Simulation summary

ordered Hf₀.₅Zr₀.₅O₂ (Pc, no. 7), Al-for-Hf substitution complexed with a W-for-Hf substitution, polar orthorhombic phase, Hf and Zr in alternate (001) planes, charge +1, atom: W with 7 O at 1.84 to 2.24 Å, part of the defect by PBEsol ΔSCF on r²SCAN geometries (remark: such values missed their lab check, which had only other elements) → W 4f XPS chemical shift vs. W on the Hf site (q = +2) -0.30 eV
non-crystalline HfO₂ on top of a single WSe₂ monolayer, W atom (bonded to 5 Se at 2.49 to 2.53 Å and 2 W at 3.08 Å; 2.5 Å from the defect's centre; 3.2 Å into the monolayer WSe2 from the other interface) at a Se vacancy (charge 0; 1.6 Å into the monolayer WSe2 from the interface) in a stack by PBEsol ΔSCF on HSE06+D3(BJ) geometries (remark: atoms' shifts narrowly missed their lab check; one small model of the interface) → defect-induced shift in the W 4f binding energy of the same atom 0.01 eV, W 4f ΔBE, initial-state part (with defect minus without, same atom) 0.05 eV, contribution of final-state screening to the tungsten 4f XPS shift compared with the same atom without the defect -0.04 eV